First-principles data

formula & space group & system & functional & remark & result \\
\hline
interstitial Tl in organosilicate glass (SiCOH) with a CH3/Si ratio of 2/3 & - & q = +1, E_F = E_g/2 above the VBM, average of the lowest-energy sites of all cells & r2SCAN+rVV10 on r2SCAN geometries & not checked against measurements; the glass is a bond-switching model & E_sol vs. bulk Tl 0.14 eV; E_sol (ref. free Tl atom) -2.22 eV \\
a-InGaO (In:Ga = 1:1) & - & O atom (bonded to 2 In and 1 Ga at 1.85 to 2.09 Å), no defects, quench #2 & r²SCAN & such values missed their lab check; a learned potential made the glass; the sign means little, as η is near 1 & nuclear quadrupole coupling constant C_Q of ¹⁷O -4.58 MHz; electric-field-gradient (EFG) asymmetry η 0.93 \\
clean Si(001)-2×1 with rebonded SB steps & - & reaction AsH3(g) → AsH2* + H* (dissociative adsorption) at the two atoms of the upper terrace's last dimer (bare Si and bare Si), 4.73 nm² cell & r2SCAN+rVV10 & not checked against measurements; the steps were kept buckled, though a level form with spins is lower in some methods & E_ads before reaction (negative = bound) -0.78 eV; E(product) − E(separated reactants) -2.38 eV \\
Al(CH3CH(CH2)CH3)Br2* → Al(CH3CH(CH2)CH3)Br* + Br* on the Al-terminated γ-TiAl(110) surface & - & - & harmonic transition-state theory on r2SCAN+rVV10//rev-vdW-DF2 & the same calculation in rev-vdW-DF2 missed its lab check on barriers; the slab's lower magnetic state isn't used & log10(k_f/s⁻¹) at 200 °C 11.2; log10(k_f/s⁻¹) at 300 °C 11.5; log10(k_f/s⁻¹) at 400 °C 11.6; log₁₀(k_−1/s⁻¹), reverse step, per site with θ = 1 for each reacting adsorbate, T = 300 °C 12.2; log₁₀ of the surface reaction probability per collision from the gas phase at 300 °C 0.0 \\
amorphous Al2O3 with 7.2 OH/nm² & - & tetrakis(dimethylamido)molybdenum adsorbed, simulation cell cross-section 1.11 nm² & optB88-vdW//r2SCAN+rVV10 & not checked against measurements; a lower, reacted state exists; a structure isn't fully relaxed; one patch of a glass that a learned potential made; the slab has a lower form & ΔE_ads for the molecularly adsorbed state (negative = stable) -1.55 eV \\
bixbyite indium oxide & Ia-3 & Li at an interstitial site, in the q = +1 charge state & GGA-PBEsol & - & separation between the lithium atom and each of its 2 nearest oxygen atoms 1.83 Å; spring constant along the Li–O axis for each of the 2 nearest O atoms 4.3 eV/Å²; interatomic distance r(Li–O) to the 3rd through 4th closest O atoms 2.07 Å; Li–O stretching force constant for the 3rd to 4th nearest O atoms 0.3 eV/Å²; nearest-neighbor Li–In distance 2.54 Å; bond-stretching force constant k between Li and its nearest In neighbor 3.3 eV/Å² \\
gas-phase reaction InCl2(OtBu) → InCl2(OH) + Me2C=CH2 & - & - & transition-state theory on PBE0-D3(BJ) & not checked against measurements & common logarithm of the unimolecular rate coefficient in the high-pressure limit (s⁻¹), 200 °C -10.7; common logarithm of the unimolecular rate coefficient in the high-pressure limit (s⁻¹), 300 °C -6.3; common logarithm of the unimolecular rate coefficient in the high-pressure limit (s⁻¹), 400 °C -3.2 \\
NH2/NH-terminated amorphous Si3N4 (4.3 NH2/nm², 4.3 NH/nm²) & - & reaction [C5H9O2]* + Hf(NMe2)4 → NMe2* + [C5H9O2]Hf(NMe2)3 (Hf(NMe2)4 = tetrakis(dimethylamido)hafnium) at a full inhibitor layer of pivalic acid (bound by tBuCOOH + NH2* → C5H9O2* + NH3; 3.4 per nm²), less one molecule per cell,, simulation cell cross-section 1.16 nm² & ωB97M-V//r2SCAN+rVV10 & not checked against measurements; from a constrained structure, not a true saddle; its edge-sharing tetrahedra may be unusually reactive; one patch of a glass that a learned potential made; the slab has a lower form & E_TS − E(separated reactants) 2.69 eV; E_TS − E_IS, with the adsorbed state as initial state (IS) 3.53 eV \\